## tetragonal (P42/nmc) ZrO₂ co-doped with 3.12 at.% Si and 3.12 at.% Sn (cation basis), stress-free, one quasi-random Zr30SiSnO64 cell
r²SCAN+rVV10 results
effective coordination number of O: 3.1
mean bond length of O: 2.113 Å